First-principles data

We ran HSE06 hybrid DFT on a phosphorus substitutional on germanium paired with the silicon vacancy (P_Ge–V_Si) in zincblende GeSi (an ordered alloy, charge -2, spin 1/2, about Cs symmetry, nucleus: Si with 4 Ge at 2.40 to 2.41 Å, 6.22 Å from the atom with the most spin, mean of 2 alike) and found that its local spin population from Voronoi analysis is 0.009 electrons, its site-projected net spin of s character (PAW sphere) is 0.001 electrons and its integrated p spin density inside the atomic PAW sphere is 0.003 electrons.

When a substitutional manganese dopant (Mn_Si) in silicon-I (charge +1, spin 1, about Td symmetry, nucleus: Si with 4 Si at 2.36 Å, 7.69 Å from the atom with the most spin, mean of 12 alike) is calculated with PBEsol on HSE06 geometries (remark: may be spin-contaminated), the local spin population from Voronoi analysis is -0.007 electrons.

When C on Si's site next to a vacancy of N in β-Si3N4 [P63/m] (charge 0, spin 1/2, on the N site with 3 Si at a mean 1.73 Å, about Cs symmetry, nucleus: Si with 4 N at 1.72 to 1.78 Å, 2.83 Å from the atom with the most spin, mean of 2 alike) is calculated with PBEsol on HSE06 geometries, the local spin population from Voronoi analysis is 0.014 electrons.

We ran HSE06 hybrid DFT on a gallium substitutional on silicon paired with hydrogen at an interstitial site (Ga_Si–Hᵢ) in α-quartz silica (charge -1, spin 1/2, about C1 symmetry, nucleus: Si with 4 O at 1.57 to 1.63 Å, 3.23 Å from the atom with the most spin) (remark: this charge is never the stable one) and found that its local spin population from Voronoi analysis is 0.006 electrons, its site-projected net spin of s character (PAW sphere) is 0.002 electrons, its integrated p spin density inside the atomic PAW sphere is 0.003 electrons and its integrated d spin density inside the atomic PAW sphere is 0.002 electrons.